DFT results

With HISS, we obtain for H interstitial in amorphous In-Zn-O (In:Zn = 1:3) (mean value over the sites) (remark: a learned potential made the glass; not checked against measurements; in r2SCAN it would probably ionise first at some sites; a larger cell would probably lower r2SCAN's barrier at some sites) a smallest activation energy for an elementary H jump between metal cations, charge state -1 of 0.73 eV. Calculations on a parallel bilayer of MoSe2 sliding from AbA BcB to AbA CaC stacking (under a vertical pressure of 2 GPa, sites lettered from the bottom, anions in capitals) with LDA (remark: not checked against measurements) yield a C11 component of the monolayer's 2D stiffness tensor of 124.4 N/m and a C12 component of the monolayer's 2D stiffness tensor of 26.0 N/m. With r2SCAN+rVV10, we obtain for the removal of one surface atom as H2O(g) on initially bare α-MoO3(010) slab carrying 1.5 adsorbed HF per nm² (1.29 nm² surface cell) (remark: not checked against measurements; an upper bound; the slab may be too thin) an E_rem, lowest value among the sites found, any ligands sourced from the surface of 1.56 eV. With r2SCAN ΔSCF on HSE06 geometries, we obtain for an O atom (bonded to 1 Al at 1.75 Å, 1 Zr at 2.12 Å and 1 Hf at 2.13 Å; at the interface) in a stack of o-Hf0.5Zr0.5O2(100)/a-Al2O3 heterostructure (remark: atoms' shifts narrowly missed their lab check; one small model of the interface; the alloy is an ordered stand-in) a ΔEB(O 1s) relative to the average in the orthorhombic Hf0.5Zr0.5O2 interior of -0.04 eV. Calculations on the isolated neutral Ru–La diatomic system (unrestricted formalism, lowest electronic state obtained) with scalar-relativistic r2SCAN yield a total spin squared ⟨S²⟩ at an interatomic distance of 0.8 Å of 3.76, a total spin squared ⟨S²⟩ at an interatomic distance of 0.9 Å of 0.76, a total spin squared ⟨S²⟩ at an interatomic distance of 1 Å of 0.76, a total spin squared ⟨S²⟩ at an interatomic distance of 1.1 Å of 0.76, a total spin squared ⟨S²⟩ at an interatomic distance of 1.2 Å of 0.75 and a total spin squared ⟨S²⟩ at an interatomic distance of 1.3 Å of 0.75. Calculations on a chlorine interstitial in Si2CN4 [Aea2, orthorhombic] with DD-RSH-CAM (remark: a lower state may be missing; this method missed its lab check) yield a charge-state transition level (0/+) referenced to the VBM of 2.10 eV, a charge-state transition level (0/+) under the CBM of 5.37 eV, a charge-state transition level (−/0) referenced to the VBM of 2.71 eV and a charge-state transition level (−/0) under the CBM of 4.76 eV. With RPBE//r2SCAN+rVV10, we obtain for the etch step *ReO + *O → ReO2(g) (the Re is an adatom, and takes O from the terrace) on Re(0001) with 8.6×10¹⁴ O/cm² on its terrace (1.05 nm² surface cell) (remark: not checked against measurements; the open-shell product is less sure) a ΔE_rxn (to separated products) of 3.71 eV and a desorption energy of the gaseous product from its lowest adsorbed form found of 4.00 eV. With LAK on r2SCAN geometries, we obtain for an O atom (bonded to 1 In, 1 Ga and 2 Zn; 2.41 Å from the defect) at interstitial H (charge -1; as H on metal; nearest metals Ga at 1.7 Å, In at 1.9 Å, Zn at 2.2 Å, Ga at 3.0 Å and In at 3.4 Å) in non-crystalline In–Ga–Zn oxide with [In]:[Ga]:[Zn] = 3:1:2 (remark: such values missed their lab check; a learned potential made the glass; the structure isn't a minimum in HSE06; usually not the lowest form at this charge; the sign means little, as η is near 1) a C_Q(¹⁷O) of 2.19 MHz. With r2SCAN on HSE06 geometries, we obtain for a complex of substitutional germanium on the silicon site and interstitial oxygen in alpha-quartz SiO2 (charge -1, spin 1/2, about C1 symmetry, nucleus: Si with 4 O at 1.60 to 1.62 Å, 4.25 Å from the atom with the most spin) (remark: the isotropic part lacks core polarization) an A_iso(²⁹Si) of 2.00 MHz and a silicon-29 dipolar hyperfine coupling constant (A∥ − A_iso)/2 of -0.08 MHz. Calculations on Rh(C2H5)Cl2* → RhCl2* + C2H5* on Al/Rh-terminated RhAl(110) with harmonic transition-state theory on r2SCAN+rVV10//rev-vdW-DF2 (remark: the same calculation in rev-vdW-DF2 missed its lab check on barriers) yield a log10 of the rate constant of the forward reaction in s⁻¹ at 200 °C of 4.9, a log10 of the rate constant of the forward reaction in s⁻¹ at 300 °C of 6.2, a log10 of the rate constant of the forward reaction in s⁻¹ at 400 °C of 7.2 and a log10 of the reverse reaction rate per site in s⁻¹ at unit coverages and 300 °C of 5.2. With r2SCAN-D4//ωB97X-D3(BJ), we obtain for gaseous WO2H2 (name: dihydridodioxotungsten) (remark: not checked against measurements) a VIE of 11.63 eV, an adiabatic IP of 11.59 eV, an electron affinity at the fixed neutral geometry of 1.56 eV, an AEA of 1.90 eV and a VDE of the anion of 2.50 eV. Calculations on a surface Ru atom (bonded to 9 Ru, and to P of the adsorbate; 0.1 Å above the adsorbate-free surface's top heavy atom) beside intact adsorbed PH3 on bare Ru(0001) surface (at a coverage of 0.99/nm²) with r2SCAN ΔSCF on r2SCAN+rVV10 geometries (remark: its lab check passed, but had no case like this; at best metastable, as a reacted form is lower) yield a Ru 3d5/2 binding energy (referenced to the Fermi level, calibrated to one measured line) of 279.72 eV, a ΔEB(Ru 3d5/2) relative to the substrate line of -0.28 eV, an initial-state contribution to the substrate-referenced ruthenium 3d5/2 binding-energy shift of -0.35 eV and a Ru 3d5/2 XPS shift due to final-state effects, measured from the substrate's own peak of 0.07 eV.